compound  symmetry  system  theory  remark  result
Mg3Si2  P43212, no. 96  -  PET-MAD-S 1.6 (machine-learned potential)  -  volume 18.8 Å³/atom
In2BSb3 (100) surface  I-4m2, no. 119  t_film = 4.2 Å  HSEsol  doubtful: it includes the strain energy of another functional's geometry  surface energy 0.42 J/m2